Calculated properties

| crystal | symmetry | system | lab value | functional | remark | computed VBM–CBM gap [eV] |
|---|---|---|---|---|---|---|
| Mg₂CuAl | #194 | - | - | hybrid DFT (HSE06) | - | 0.00 |
| LaY2O4 | Cmcm | +0.75% biaxial strain in the (001) plane | - | hybrid DFT (HSE06) | - | 0.00 |
| Zr₃Ga | #221 | - | - | hybrid DFT (HSE06) | - | 0.00 |
| Ge₇STe₆ | #166 | - | - | DFT (PBEsol) | doubtful: the gap is so narrow that the bands may be crossed or inverted | 0.09 |
| SrNiO₃ | #186 | -0.75% (112̄0) biaxial strain | - | DFT (PBEsol) | - | 1.07 |
| D019 Fe₃Ga | - | parallel spin configuration | - | WC | - | 0.00 |
| InAlS₂Se | #36 | - | - | LMBJ | - | 2.67 |
| SC16 GaAs | - | uniaxially strained by +2% along [110] | unstrained GaAs (phase not stated): band gap 1.42 eV (crystalline material) | hybrid DFT (HSE06) | - | 0.00 |
| UNiC₂ | #129 | - | - | hybrid DFT (HSE06) | - | 0.00 |
| C₃H₉ClSi | #11 | - | - | rVV10 | - | 5.61 |
| W2Mo2S2Te5Se | Cm | - | - | HSE06+D3 | - | 1.30 |
| C₁₀H₂F₄O₂S | #2 | P = 4 GPa | - | evGW@r²SCAN | - | 5.91 |
| Ca₃CdS₄ | #47 | - | - | DFT (r2SCAN) | - | 2.70 |
| Ta3Si | I-4 | - | Ta3Si (A15, Pm-3n): band gap 0 eV (a metal, no gap) | HSEsol | - | 0.00 |
| Zr₂MnIr₂NiAl₂ | #115 | - | - | PBEsol+DMFT | - | 0.00 |
| Sr₃V₂O₈ | #166 | +1% (101̄0) biaxial strain | unstrained Sr3V2O8 (rhombohedral, R-3m): optical gap 3.85 eV (fundamental absorption boundary, optical absorption) | DFT-LDA | - | 3.63 |
| ZrMoNi2Si4 | P4mm | - | - | hybrid DFT (HSE06) | - | 0.00 |
| UCo₄Sn | #216 | uniaxially strained by +1% along [111] | - | hybrid DFT (HSE06) | - | 0.00 |
| BaNiPdP₄ | #119 | uniaxially strained by -0.5% along [100] | - | PBEsol+DMFT | - | 0.00 |
| Si3C4 | C2/m | +4.5% shear strain between [100] and [010] | - | PBE0 | - | 2.01 |
| CaSb | #194 | - | - | WC | - | 0.00 |
| W₅Co | #65 | - | - | BEEF-vdW | - | 0.00 |
| W₂MoSe₆ | #187 | - | - | HSE06+D3 | - | 1.58 |
| Ba6Ni5O15 | R32 | +2% biaxial strain in the (10-10) plane | - | hybrid DFT (HSE06) | - | 2.45 |